DFT results

* cubic HfMnIrRh (No. 216), (110) slab, 4.4 Å thick: DFT-PBEsol specific surface energy 2.1 J/m^2
* Cs2VOF5 (I4mm): N12-SX calculated smallest valence-to-conduction band gap at the same k-point 4.817 eV